DFT results

| compound | space group | functional | formation energy [eV per atom] |
|---|---|---|---|
| CoFeF6 | C2/m, No. 12 | r²SCAN+U | -2.38 |
| Hg (elemental mercury) | P63/mmc, No. 194 | DFT (r2SCAN) | 0.00 |
| Sm2Ni2Zn | Immm | DFT (PBE) | -0.41 |
| VMnFe2Sb2 | P-4m2, No. 115 | r²SCAN+rVV10 | -0.04 |
| Fe3Pd | R-3m, No. 166 | DFT (r2SCAN) | 0.00 |
| LuTi3 | P63/mmc | DFT (r2SCAN) | 0.13 |
| LaVON2 | Cmcm, No. 63 | DFT (PBE) | -1.70 |
| BiSiTe3 | R-3, No. 148 | r²SCAN+D4 | -0.23 |
| Pa2TiO6 | C2/c, No. 15 | DFT (r2SCAN) | -3.67 |
| LaPt2Al2 | P4/nmm, No. 129 | DFT (r2SCAN) | -1.19 |
| Cs3V2O5F4 | P-1, No. 2 | DFT (r2SCAN) | -2.69 |
| TlGeCl3 | P63 | DFT (r2SCAN) | -1.02 |